Q: What does evGW0@r2SCAN give for CdGa2S2Se2 [P1] (on the lattice of MnGa2S2Se2)?
A: The calculated smallest direct gap is 3.231 eV.

Task: estimate the DFT (r2SCAN) result for HfTi4C5 [R-3m] (uniaxial [11-20] strain of +3%).
Answer: volume 10.8 Å³/atom

Task: estimate the DFT (LDA) result for Zn2SbTi3O8 [R-3m] (under biaxial strain of +2% in the (10-10) plane, other dimensions fixed).
Answer: density of states within about 0.4 eV of the Fermi level 0.383 states/eV per atom

Q: What does DFT-PBEsol give for Mg8SeTe7 [Pmm2] (uniaxial [010] strain of +4.5%)?
A: The electron effective mass is 0.18 m_e.

Q: What does DFT (r2SCAN) give for Ca2Au4Zn3Ga [P-4m2] (-1.5% uniaxial strain along [110])?
A: The mean transverse strain is 0.541 %.

Q: What does DFT (r2SCAN) give for Mn5Fe [Cm] (+0.8% equibiaxial strain in (100))?
A: The density of states within about 0.2 eV of the Fermi level is 1.185 states/eV per atom, the energy relative to the unstrained cell is 2.250 meV/atom and the mean in-plane stress, positive in tension is 4.188 GPa.

Task: estimate the PET-OMat-S (machine-learned potential) result for IrPtPd4Au2 [I4/mmm].
Answer: volume 15.8 Å³/atom

Q: What does CAM-B3LYP give for PbAl2ZrO6 [Amm2]?
A: The calculated band gap is 7.72 eV.